Simulation summary

diamond cubic Si (Fd-3m), Pt on Si's site next to Sn on Si's site, charge +1, spin 1/2, about Cs symmetry, nucleus: Si with 4 Si at 2.35 to 2.36 Å, 3.77 Å from the atom with the most spin by r²SCAN on HSE06 geometries (remark: the isotropic part lacks core polarization) -> A_iso(²⁹Si) -12.0 MHz, axial component b of the ²⁹Si hyperfine tensor (A∥ = a + 2b) -2.81 MHz
HfSiO4 (I41/amd), B on Si's site next to Ti on Hf's site, charge 0, spin 1/2, about Cs symmetry, nucleus: Si with 4 O at 1.62 to 1.64 Å, 3.14 Å from the atom with the most spin by DD-PBE0 on HSE06 geometries (remark: a lower, rearranged state exists; the isotropic part lacks core polarization) -> A_iso(²⁹Si) 1.39 MHz, axial component b of the ²⁹Si hyperfine tensor (A∥ = a + 2b) -0.41 MHz